When CsBiO<sub>3</sub> (space group Pm-3m) is calculated with a learned potential, on a structure that the potential relaxed and DFT didn't, the volume by a learned potential, on a structure that it relaxed and DFT didn't is 15.61 Å³ per atom, the formation energy by a learned potential, on a structure that it relaxed and DFT didn't is -1.047 eV per atom and the energy above rivals by a learned potential, on a structure that it relaxed and DFT didn't is 176 meV per atom.
When MgAl<sub>2</sub>HfN<sub>4</sub> (space group Pc) is calculated with r2SCAN, the shear modulus is 82 GPa and the Young's modulus is 211 GPa.
We ran DD-RSH-CAM with spin-orbit coupling on Rb<sub>2</sub>TeO<sub>3</sub> (space group P-3) and found that its calculated band gap is 6.83 eV.
When Ag2HgSnTe2Se2 (space group C2) is calculated with r2SCAN+rVV10, the formation energy is -0.20 eV/atom.